Relaxed structures from a DFT study of these cases:
- an N vacancy with added 2 H near the interface of SiO2 on the polar faces of Al0.25Ga0.75N
- an N vacancy near the interface of SiO2 on the polar faces of Al0.25Ga0.75N

They can include metastable forms and reference structures, such as a clean host or a free molecule. Learned potentials proposed many of the starting structures, and made any amorphous part.

A periodic cell (Al20Ga59H8N74O73Si33, charge +1), relaxed in r2SCAN:
267
Lattice="11.4786 0 0 -0.4415 11.4701 0 0.8757 -0.6175 24.9292" pbc="T T T"
N 2.272 8.84 0.428
N 8.461 7.182 0.5
N 4.59 11.061 0.563
N 9.371 4.162 0.662
N 6.212 4.901 0.723
N 3.266 5.723 0.696
N 0.128 6.45 0.676
N 5.394 7.934 0.662
N 1.845 0.418 0.849
N 7.19 1.909 0.842
N 1.003 3.4 0.822
N 10.725 9.562 0.82
N 7.752 10.325 0.826
N 10.345 1.139 0.907
N 4.098 2.704 0.934
Ga 7.998 5.406 1.233
Ga 1.889 7.033 1.233
Ga 10.263 7.713 1.208
Ga 4.064 9.298 1.184
Al 1.021 10.068 1.248
Ga 6.76 0.089 1.312
Ga 3.712 0.853 1.27
Ga 11.123 4.704 1.304
Al 4.988 6.178 1.35
Ga 7.183 8.518 1.285
Al 0.563 1.664 1.428
Ga 8.98 2.396 1.367
Ga 2.752 3.985 1.397
Al 9.457 10.859 1.397
Ga 5.876 3.177 1.467
N 7.996 5.453 3.223
N 1.94 7.018 3.232
N 10.242 7.725 3.192
N 7.121 8.488 3.235
N 4.073 9.231 3.199
N 1.07 9.989 3.174
N 6.74 0.099 3.273
N 3.692 0.863 3.26
N 0.596 1.657 3.297
N 8.938 2.417 3.316
N 2.774 4.008 3.336
N 11.138 4.698 3.257
N 4.97 6.225 3.258
N 9.415 10.801 3.276
N 5.87 3.217 3.384
Ga 1.914 0.334 3.836
Ga 0.134 6.488 3.839
Al 5.387 7.992 3.835
Al 2.348 8.764 3.847
Ga 10.751 9.507 3.82
Ga 10.288 1.135 3.876
Ga 7.173 1.89 3.921
Ga 4.085 2.666 3.907
Ga 1 3.45 3.913
Ga 9.359 4.221 3.885
Al 6.28 4.983 3.894
Al 3.227 5.755 3.883
Ga 8.478 7.226 3.854
Ga 7.628 10.278 3.86
Ga 4.538 11.027 3.871
N 1.897 0.344 5.797
N 10.276 1.128 5.815
N 9.407 4.232 5.838
N 6.279 4.98 5.799
N 3.194 5.761 5.8
N 0.155 6.46 5.825
N 8.478 7.248 5.812
N 5.372 8.029 5.758
N 2.368 8.743 5.789
N 10.739 9.516 5.776
N 7.587 10.309 5.821
N 7.15 1.864 5.863
N 4.073 2.662 5.858
N 0.964 3.461 5.852
N 4.563 11.016 5.857
Al 6.746 0.104 6.395
Ga 3.661 0.857 6.414
Ga 0.571 1.641 6.41
Ga 8.944 2.42 6.398
Ga 2.747 3.965 6.444
Al 11.146 4.708 6.416
Al 1.891 6.989 6.399
Ga 10.259 7.74 6.399
Ga 7.136 8.51 6.446
Al 4.102 9.26 6.404
Ga 1.018 10.03 6.409
Ga 9.391 10.794 6.369
Ga 5.848 3.197 6.464
Ga 8.037 5.468 6.478
Ga 4.968 6.251 6.481
N 6.762 0.131 8.289
N 8.939 2.413 8.322
N 11.144 4.681 8.307
N 1.897 6.974 8.32
N 10.217 7.758 8.348
N 9.388 10.785 8.306
N 3.638 0.885 8.395
N 0.598 1.6 8.355
N 5.805 3.232 8.442
N 2.78 3.916 8.403
N 7.981 5.442 8.439
N 7.084 8.482 8.424
N 4.141 9.251 8.351
N 1.018 10.084 8.403
N 5.011 6.255 8.497
Ga 4.569 11.077 8.84
Al 1.899 0.388 8.945
Ga 10.256 1.116 8.894
Ga 0.069 6.475 8.902
Ga 2.352 8.765 8.899
Ga 7.625 10.281 8.916
Ga 7.179 1.933 8.95
Al 4.071 2.657 8.97
Ga 0.983 3.404 9.001
Ga 9.375 4.185 8.983
Ga 3.229 5.689 9.034
Ga 10.683 9.526 8.963
Al 6.275 4.959 9.121
Ga 8.462 7.231 9.06
Al 5.38 8.015 9.123
H 4.841 11.172 10.579
N 10.215 1.129 10.799
N 4.031 2.63 10.833
N 11.551 6.499 10.825
N 7.644 10.276 10.838
N 1.864 0.393 10.863
N 7.228 1.934 10.904
N 9.385 4.124 10.903
N 2.286 8.704 10.882
N 0.935 3.314 10.956
N 8.47 7.23 11.002
N 10.683 9.553 10.96
N 6.274 4.929 11.105
N 3.143 5.727 11.052
N 5.295 8.066 11.12
Al 1.771 6.933 11.218
Ga 0.987 10.066 11.257
Ga 6.877 0.164 11.436
Al 0.448 1.544 11.471
Al 8.985 2.396 11.504
Ga 11.143 4.684 11.505
Ga 9.368 10.85 11.484
Ga 5.796 3.082 11.59
Ga 7.177 8.529 11.64
Ga 3.552 1.005 11.66
Ga 2.678 3.876 11.671
Ga 8.136 5.415 11.686
Ga 10.244 7.733 11.712
Ga 4.944 6.161 11.839
Al 3.813 8.855 11.945
H 4.029 -0.096 12.625
O 6.69 -0.313 13.136
O 11.626 0.895 13.066
O 5.351 2.208 13.132
O 9.262 2.159 13.199
H 2.757 3.707 13.186
O 11.419 5.197 13.222
H 10.476 7.896 13.216
O 8.745 5.318 13.386
O 7.538 8.85 13.399
O 2.912 8.977 13.397
O 8.941 11.077 13.608
O 4.894 6.368 13.657
Si 10.239 1.085 13.896
Si 7.399 10.347 13.952
Si 10.139 5.262 14.204
Si 5.371 2.396 14.731
O 6.469 3.575 14.974
Si 3.127 9.148 15.019
O 4.243 10.303 15.061
O 3.845 2.703 15.183
O 10.269 3.981 15.18
O 3.115 5.209 15.224
Si 4.305 6.328 15.178
O 10.186 6.546 15.224
O 10.668 1.441 15.406
O 6.893 10.454 15.477
O 5.842 1.125 15.6
O 1.267 3.193 15.632
O 3.621 7.737 15.56
Si 2.787 3.737 15.831
O 1.807 9.524 15.87
Si 5.413 11.02 15.914
Si 11.175 2.913 15.957
O 7.967 5.478 16.081
Si 7.309 3.99 16.287
O 5.378 6.191 16.401
Si 9.091 6.633 16.403
O 8.66 8.205 16.595
O 10.862 9.697 16.728
O 8.352 2.86 16.783
Si 0.914 9.42 17.229
O 3.072 3.813 17.398
Si 9.43 9.37 17.438
O 5.069 10.666 17.436
O 10.821 2.978 17.544
O 6.234 4.06 17.509
O 8.492 10.67 17.722
Si 5.8 5.579 17.862
O 9.668 6.211 17.858
O 1.028 7.976 17.995
Si 9.292 2.869 18.121
O 1.412 10.58 18.267
O 7.102 6.194 18.654
Si 3.192 4.628 18.771
O 4.513 5.576 18.826
O 1.913 5.599 18.928
O 9.869 8.888 18.926
Si 5.439 -0.355 18.988
O 9.125 1.513 18.96
Si 8.637 5.716 19.016
Si 8.503 0.032 19.076
O 4.466 0.938 19.134
O 8.838 4.104 19.081
O 6.93 0.131 19.329
Si 1.452 7.098 19.31
Si 1.676 -0.352 19.799
O 3.339 3.453 19.849
O 4.512 9.802 19.828
O 2.076 1.197 20.014
O 2.708 7.851 19.993
Si 3.555 1.881 20.11
O 11.185 10.873 20.234
Si 9.976 9.811 20.262
O 9.072 6.403 20.403
O 11.718 6.869 20.383
O 8.649 10.714 20.369
Si 3.321 9.155 20.724
O 2.166 10.282 20.821
Si 10.322 7.101 21.152
O 10.148 8.691 21.391
O 4.322 1.922 21.527
O 5.77 -0.24 22.073
O 3.66 8.703 22.258
Si 5.235 1.171 22.599
O 10.203 6.47 22.678
O 6.16 8.633 23.127
O 5.334 4.184 23.212
O 1.559 7.311 23.21
O 11.495 4.226 23.269
O 2.734 4.71 23.318
O 6.434 1.941 23.38
O 10.151 1.905 23.372
O 8.771 4.116 23.354
O 7.405 6.252 23.383
O 1.528 0.885 23.473
O 4.675 6.61 23.511
Si 2.685 8.39 23.532
Ga 5.995 10.366 23.496
O 8.178 -0.559 23.558
Ga 1.161 5.573 23.641
O 8.724 8.327 23.554
O 10.316 10.352 23.613
O 4.114 0.644 23.734
Ga 7.008 3.73 23.699
Si 8.96 6.745 23.69
O 1.965 9.862 23.666
Ga 11.26 0.597 23.848
Si 10.191 3.454 23.77
Si 4.186 5.08 23.816
Si 6.146 7.234 23.808
Si 2.691 -0.054 24.014
Si 8.84 9.857 23.98
H 8.024 1.267 24.745
H 1.907 2.774 24.724
H 11.548 9.034 24.728
H 5.07 2.138 24.85

A periodic cell (Al20Ga59H8N74O73Si33, net moment 1 μB), relaxed in r2SCAN:
267
Lattice="11.4786 0 0 -0.4415 11.4701 0 0.8757 -0.6175 24.9292" pbc="T T T"
N 2.268 8.86 0.425
N 8.458 7.204 0.506
N 4.591 11.078 0.564
N 9.366 4.181 0.662
N 6.208 4.919 0.723
N 3.262 5.741 0.698
N 0.122 6.468 0.677
N 5.394 7.952 0.666
N 1.841 0.435 0.846
N 7.187 1.928 0.843
N 1 3.42 0.823
N 10.722 9.583 0.819
N 7.751 10.343 0.82
N 10.342 1.157 0.904
N 4.095 2.724 0.931
Ga 7.994 5.426 1.241
Ga 1.884 7.052 1.239
Ga 10.261 7.734 1.217
Ga 4.061 9.316 1.191
Ga 6.759 0.108 1.32
Ga 3.71 0.872 1.275
Ga 11.118 4.723 1.313
Ga 7.181 8.54 1.297
Al 1.018 10.087 1.257
Al 0.56 1.684 1.431
Ga 8.977 2.416 1.373
Ga 2.749 4.003 1.406
Al 4.984 6.197 1.357
Al 9.454 10.878 1.404
Ga 5.872 3.196 1.474
N 7.991 5.477 3.225
N 1.936 7.042 3.229
N 10.237 7.748 3.192
N 7.116 8.513 3.24
N 4.068 9.254 3.196
N 1.065 10.012 3.173
N 6.735 0.122 3.274
N 3.688 0.887 3.256
N 0.591 1.682 3.295
N 8.934 2.441 3.317
N 2.769 4.032 3.34
N 11.133 4.723 3.26
N 4.966 6.249 3.26
N 9.408 10.826 3.276
N 5.865 3.241 3.387
Ga 1.909 0.359 3.843
Al 5.38 8.018 3.848
Ga 10.744 9.53 3.829
Ga 10.285 1.159 3.887
Ga 7.169 1.914 3.93
Ga 4.079 2.688 3.919
Ga 0.995 3.473 3.925
Ga 9.355 4.245 3.896
Al 6.275 5.008 3.904
Al 3.221 5.781 3.894
Ga 0.131 6.513 3.852
Ga 8.475 7.251 3.866
Al 2.344 8.788 3.854
Ga 7.624 10.304 3.875
Ga 4.531 11.05 3.882
N 1.889 0.373 5.789
N 10.271 1.156 5.818
N 9.403 4.261 5.843
N 6.272 5.01 5.803
N 3.188 5.793 5.803
N 0.153 6.49 5.827
N 8.474 7.276 5.817
N 5.362 8.06 5.764
N 2.365 8.772 5.779
N 10.729 9.543 5.771
N 7.578 10.34 5.827
N 7.145 1.89 5.868
N 4.066 2.688 5.864
N 0.958 3.49 5.859
N 4.553 11.044 5.857
Al 6.731 0.131 6.408
Ga 3.647 0.88 6.432
Ga 0.567 1.665 6.426
Ga 8.941 2.446 6.411
Al 11.143 4.742 6.432
Al 1.889 7.027 6.417
Ga 10.257 7.771 6.42
Al 4.088 9.291 6.428
Ga 1.011 10.055 6.416
Ga 9.388 10.82 6.387
Ga 5.842 3.227 6.473
Ga 2.742 3.999 6.457
Ga 8.031 5.496 6.493
Ga 4.96 6.282 6.5
Ga 7.128 8.538 6.459
N 6.751 0.167 8.3
N 8.934 2.448 8.329
N 11.142 4.721 8.317
N 1.895 7.022 8.324
N 9.385 10.816 8.313
N 3.611 0.919 8.401
N 0.589 1.628 8.362
N 5.799 3.266 8.441
N 2.778 3.959 8.407
N 7.974 5.471 8.446
N 10.218 7.79 8.357
N 7.077 8.514 8.426
N 4.122 9.286 8.361
N 1.003 10.115 8.364
N 5.004 6.287 8.504
Ga 10.25 1.146 8.909
Ga 0.083 6.519 8.93
Ga 7.619 10.313 8.919
Ga 4.558 11.112 8.909
Al 1.867 0.384 8.981
Ga 7.171 1.968 8.958
Al 4.063 2.692 8.964
Ga 0.983 3.436 9.005
Ga 9.375 4.22 8.995
Ga 2.317 8.828 8.969
Ga 10.705 9.565 9.003
Al 6.265 4.993 9.139
Ga 3.214 5.741 9.061
Ga 8.462 7.265 9.066
Al 5.365 8.054 9.136
N 10.212 1.166 10.814
N 4.035 2.647 10.827
N 11.576 6.545 10.85
N 7.625 10.313 10.837
N 1.833 0.402 10.872
N 7.225 1.985 10.906
N 0.941 3.361 10.948
N 9.39 4.16 10.913
N 2.26 8.776 10.899
N 10.672 9.585 10.939
N 8.459 7.254 11.003
N 6.26 4.958 11.118
N 3.139 5.763 11.07
N 5.291 8.109 11.119
Al 1.796 7.02 11.283
Ga 6.899 0.218 11.451
Ga 3.577 0.917 11.453
Al 0.466 1.592 11.472
Al 8.986 2.434 11.522
Ga 11.158 4.735 11.499
Ga 9.374 10.865 11.459
Ga 5.777 3.106 11.606
Ga 7.165 8.557 11.631
Ga 2.68 3.9 11.675
Ga 8.127 5.446 11.694
Ga 10.242 7.796 11.699
Ga 0.931 10.102 11.687
Ga 4.927 6.215 11.868
Al 3.809 9.005 11.894
H 3.783 11.045 12.142
O 11.604 1.087 13.095
O 5.322 2.147 13.115
O 6.728 -0.257 13.152
O 9.167 2.168 13.226
H 2.777 3.748 13.188
O 11.418 5.187 13.234
H 10.429 7.891 13.214
H 0.956 10.111 13.214
O 8.734 5.313 13.397
O 3.089 8.663 13.411
O 7.543 8.878 13.387
O 8.963 11.097 13.622
O 4.973 6.243 13.703
Si 10.206 1.135 13.9
Si 7.421 10.37 13.951
Si 10.133 5.248 14.202
Si 5.347 2.348 14.715
O 6.464 3.506 14.986
Si 3.19 9.015 14.997
O 4.216 10.262 15.011
O 3.829 2.692 15.161
O 10.262 3.966 15.183
Si 4.362 6.265 15.205
O 10.183 6.517 15.241
O 3.11 5.208 15.257
O 10.627 1.435 15.43
O 6.88 10.438 15.473
O 5.785 1.079 15.605
O 1.258 3.185 15.636
O 3.773 7.695 15.673
Si 2.78 3.722 15.823
O 1.838 9.367 15.829
Si 5.38 10.969 15.882
Si 11.169 2.899 15.958
O 7.976 5.403 16.104
Si 7.311 3.915 16.295
O 5.426 6.059 16.427
Si 9.085 6.572 16.414
O 8.64 8.141 16.605
O 10.884 9.596 16.706
O 8.369 2.795 16.786
Si 0.945 9.326 17.184
O 3.083 3.76 17.392
Si 9.447 9.3 17.417
O 5.032 10.598 17.405
O 10.833 2.962 17.554
O 6.268 3.962 17.551
O 8.536 10.621 17.695
Si 5.823 5.48 17.896
O 9.672 6.157 17.87
O 1.045 7.911 18.007
Si 9.307 2.819 18.123
O 1.44 10.513 18.202
O 7.113 6.114 18.694
Si 3.196 4.567 18.766
O 4.529 5.496 18.849
O 1.922 5.539 18.934
O 9.866 8.815 18.91
Si 5.443 -0.414 18.954
Si 8.521 -0.025 19.042
O 9.145 1.456 18.955
Si 8.656 5.654 19.034
O 4.488 0.89 19.122
O 8.856 4.042 19.1
O 6.944 0.061 19.27
Si 1.474 7.039 19.319
Si 1.683 -0.42 19.731
O 3.321 3.389 19.841
O 4.522 9.759 19.824
O 2.087 1.125 19.966
O 2.742 7.778 19.998
Si 3.557 1.82 20.087
Si 9.982 9.759 20.228
O 11.185 10.825 20.152
O 8.652 10.654 20.344
O 9.102 6.347 20.418
O 11.745 6.82 20.404
Si 3.328 9.105 20.711
O 2.147 10.207 20.77
Si 10.344 7.067 21.159
O 10.176 8.661 21.375
O 4.31 1.883 21.512
O 5.773 -0.247 22.075
O 3.658 8.694 22.257
Si 5.236 1.165 22.593
O 10.211 6.47 22.698
O 6.165 8.645 23.13
O 5.324 4.185 23.218
O 1.548 7.329 23.216
O 8.765 4.117 23.349
O 11.495 4.234 23.27
O 2.731 4.734 23.318
O 6.434 1.948 23.363
O 10.153 1.918 23.371
O 7.412 6.27 23.389
O 1.531 0.903 23.47
O 4.686 6.616 23.511
O 8.736 8.348 23.541
Si 2.678 8.406 23.534
Ga 5.999 10.375 23.508
O 8.18 -0.543 23.552
Ga 1.155 5.589 23.648
O 1.97 9.884 23.648
O 10.317 10.371 23.598
O 4.119 0.654 23.737
Ga 7.003 3.736 23.703
Si 8.964 6.768 23.699
Si 10.187 3.467 23.772
Si 4.184 5.093 23.822
Si 6.151 7.246 23.815
Ga 11.263 0.614 23.851
Si 2.691 -0.037 24.014
Si 8.844 9.877 23.977
H 8.021 1.284 24.746
H 1.904 2.797 24.726
H 11.545 9.053 24.726
H 5.061 2.159 24.847

A periodic cell (Al20Ga59H8N74O73Si33, charge -3), relaxed in r2SCAN:
267
Lattice="11.4786 0 0 -0.4415 11.4701 0 0.8757 -0.6175 24.9292" pbc="T T T"
N 2.299 8.801 0.401
N 8.487 7.134 0.471
N 4.621 11.024 0.531
N 9.406 4.115 0.629
N 0.159 6.403 0.644
N 5.419 7.892 0.636
N 6.245 4.848 0.695
N 3.299 5.671 0.658
N 1.877 0.383 0.816
N 7.229 1.864 0.818
N 1.036 3.351 0.797
N 10.746 9.519 0.796
N 7.78 10.299 0.808
N 10.377 1.096 0.884
N 4.135 2.65 0.895
Ga 8.034 5.357 1.233
Ga 1.922 6.982 1.226
Ga 10.297 7.668 1.209
Ga 4.094 9.261 1.183
Al 1.045 10.028 1.238
Ga 6.785 0.051 1.325
Ga 3.742 0.806 1.28
Ga 11.159 4.657 1.303
Al 5.021 6.126 1.333
Ga 7.218 8.483 1.281
Al 0.596 1.617 1.432
Ga 9.015 2.352 1.38
Ga 2.791 3.926 1.387
Al 9.486 10.816 1.405
Ga 5.909 3.123 1.463
N 1.104 9.934 3.137
N 3.733 0.802 3.229
N 11.179 4.638 3.233
N 8.044 5.391 3.198
N 5.016 6.155 3.219
N 1.981 6.949 3.188
N 10.288 7.666 3.166
N 7.176 8.436 3.207
N 4.115 9.172 3.157
N 6.778 0.041 3.254
N 0.635 1.596 3.281
N 8.981 2.355 3.308
N 2.818 3.941 3.305
N 9.453 10.748 3.262
N 5.915 3.15 3.361
Al 5.439 7.927 3.812
Al 2.382 8.7 3.822
Ga 10.788 9.452 3.838
Ga 1.962 0.274 3.856
Ga 10.334 1.072 3.913
Ga 4.13 2.595 3.932
Ga 1.045 3.387 3.927
Ga 9.407 4.157 3.908
Al 6.33 4.913 3.897
Al 3.271 5.687 3.877
Ga 0.176 6.425 3.856
Ga 8.529 7.166 3.863
Ga 7.669 10.232 3.893
Ga 4.577 10.97 3.891
Ga 7.214 1.823 3.953
N 5.452 7.943 5.687
N 2.403 8.656 5.707
N 1.958 0.273 5.775
N 10.332 1.054 5.826
N 4.128 2.575 5.847
N 1.016 3.389 5.838
N 9.467 4.156 5.835
N 6.351 4.894 5.772
N 3.245 5.68 5.762
N 0.207 6.383 5.807
N 8.551 7.176 5.794
N 10.78 9.45 5.765
N 7.635 10.261 5.825
N 4.606 10.931 5.821
N 7.2 1.774 5.867
Ga 8.992 2.34 6.444
Al 1.954 6.919 6.405
Ga 10.328 7.676 6.443
Ga 7.202 8.448 6.439
Al 4.146 9.155 6.366
Ga 1.083 9.953 6.416
Ga 9.444 10.722 6.445
Al 6.754 0.02 6.481
Ga 3.721 0.758 6.51
Ga 0.642 1.561 6.451
Ga 5.9 3.114 6.503
Ga 2.805 3.88 6.472
Al 11.208 4.632 6.455
Ga 8.098 5.398 6.504
Ga 5.026 6.17 6.461
N 4.178 9.002 8.185
N 6.749 0.046 8.347
N 9.001 2.341 8.341
N 11.212 4.598 8.329
N 1.949 6.873 8.288
N 1.101 9.986 8.334
N 3.694 0.784 8.421
N 0.675 1.519 8.356
N 5.879 3.143 8.433
N 2.841 3.825 8.391
N 8.068 5.381 8.442
N 5.093 6.12 8.411
N 10.313 7.689 8.369
N 7.191 8.423 8.37
N 9.459 10.709 8.371
Ga 10.349 1.07 8.94
Ga 2.424 8.683 8.92
Ga 7.231 1.83 9.021
Al 4.131 2.545 9.034
Ga 9.448 4.107 9.039
Ga 3.303 5.606 9.028
Ga 0.166 6.394 8.951
Al 5.479 7.892 9.003
Ga 10.839 9.463 9.046
Ga 7.629 10.243 8.972
Al 1.968 0.262 9.057
Ga 1.064 3.302 9.061
Al 6.349 4.873 9.118
Ga 8.546 7.191 9.086
Ga 4.53 10.834 9.187
N 10.289 1.117 10.836
N 4.129 2.697 10.84
N 1.767 0.23 10.851
N 7.362 1.984 10.934
N 0.221 6.448 10.869
N 5.508 7.922 10.909
N 2.438 8.658 10.879
N 7.67 10.309 10.895
N 1.013 3.236 11.005
N 9.493 4.102 10.956
N 3.246 5.69 10.997
N 8.574 7.226 11.017
N 10.833 9.475 11.008
N 6.381 4.928 11.059
Al 1.942 6.944 11.227
Al 4.212 9.296 11.235
Ga 9.489 10.783 11.284
H 5.29 0.334 11.49
Ga 5.868 3.091 11.529
Ga 11.27 4.639 11.541
Ga 6.866 0.236 11.604
Al 0.563 1.407 11.567
Al 9.075 2.361 11.591
Ga 2.807 3.821 11.651
Ga 8.198 5.404 11.655
Ga 5.029 6.2 11.738
Ga 10.36 7.708 11.711
Ga 7.244 8.541 11.655
Ga 1.214 10.026 11.696
Ga 3.729 1.053 12.25
H 4.518 9.818 12.677
O 11.604 0.767 13.164
O 5.384 2.352 13.152
H 2.74 3.887 13.183
H 10.516 7.784 13.227
O 9.345 2.078 13.287
O 11.407 5.137 13.289
O 7.151 0.111 13.357
O 8.711 5.331 13.403
O 7.552 8.987 13.418
O 1.726 9.63 13.442
O 5.005 6.178 13.599
Si 10.274 1.006 14.066
Si 7.481 10.432 14.142
Si 10.104 5.308 14.202
O 9.032 11.039 14.316
Si 5.332 2.5 14.731
O 3.407 7.935 14.664
Si 2.72 9.41 14.675
O 3.92 10.498 14.845
Si 4.185 6.547 14.935
O 6.463 3.651 14.95
O 3.836 2.93 15.211
O 3.007 5.44 15.237
O 10.146 6.631 15.204
O 10.162 4.107 15.292
O 10.762 1.574 15.521
O 6.577 10.328 15.519
O 5.684 1.18 15.605
O 1.21 3.42 15.714
Si 2.745 3.949 15.809
Si 5.131 11.039 15.762
Si 11.131 3.067 16.023
O 7.819 5.722 16.02
O 1.908 9.478 16.089
Si 7.202 4.218 16.231
Si 9.024 6.795 16.33
O 5.094 6.65 16.35
O 8.658 8.384 16.528
O 10.901 9.813 16.733
O 8.203 3.104 16.829
Si 0.906 9.459 17.306
O 4.703 10.68 17.297
O 3.018 4.001 17.394
O 6.032 4.392 17.352
Si 9.436 9.541 17.361
O 10.7 3.147 17.62
O 8.533 10.87 17.614
Si 5.617 5.91 17.72
O 9.526 6.356 17.819
Si 9.153 3.069 18.136
O 0.914 7.995 18.052
O 1.356 10.594 18.406
O 6.947 6.449 18.557
Si 5.285 -0.339 18.824
Si 3.159 4.753 18.782
O 4.404 5.801 18.791
Si 8.406 0.16 18.949
O 8.905 1.694 18.946
O 9.811 9.063 18.88
Si 8.455 5.913 18.953
O 6.819 0.076 19.086
O 4.402 1.008 19.072
O 8.659 4.3 19.1
O 1.837 5.639 19.081
Si 1.344 7.149 19.366
O 3.394 3.536 19.822
O 4.392 9.867 19.771
Si 1.624 -0.268 19.897
O 2.051 1.289 20.054
Si 3.549 1.953 20.081
O 2.564 7.951 20.055
Si 9.878 9.953 20.234
O 11.568 -0.492 20.342
O 8.564 10.881 20.27
O 8.883 6.596 20.351
O 11.57 6.948 20.387
Si 3.255 9.237 20.742
O 2.135 10.397 20.934
Si 10.166 7.21 21.114
O 9.984 8.803 21.351
O 4.357 1.927 21.481
O 5.809 -0.266 22.034
O 3.67 8.732 22.244
Si 5.249 1.139 22.55
O 10.127 6.49 22.596
O 6.159 8.604 23.102
O 5.369 4.173 23.167
O 11.48 4.25 23.218
O 1.605 7.269 23.169
O 6.443 1.91 23.338
O 10.215 1.884 23.316
O 8.787 4.064 23.318
O 2.763 4.663 23.279
O 1.547 0.839 23.434
O 7.402 6.219 23.36
O 4.678 6.583 23.48
Si 2.713 8.359 23.525
Ga 6.011 10.342 23.483
O 7.76 10.875 23.512
Ga 1.198 5.538 23.628
O 8.704 8.301 23.567
O 10.33 10.319 23.588
O 4.122 0.6 23.666
Si 10.215 3.427 23.746
Ga 7.027 3.689 23.693
Si 8.947 6.719 23.683
O 1.96 9.816 23.665
Ga 11.284 0.561 23.847
Si 4.211 5.043 23.793
Si 6.15 7.207 23.794
Si 2.708 -0.096 23.991
Si 8.858 9.833 23.976
H 8.07 1.216 24.723
H 1.94 2.716 24.702
H 11.565 8.993 24.706
H 5.111 2.074 24.813
